{"formula": "AuV₅", "sg": "No. 65", "case": "neutral vanadium-on-gold antisite, 24-atom host supercell, Au-rich regime", "xc": "r2SCAN", "ΔE_f [eV]": 0.03}
{"formula": "GaNiRhMn (110) surface", "sg": "No. 216", "case": "slab thickness = 6.2 Å", "xc": "r2SCAN+rVV10", "work function [eV]": 4.63}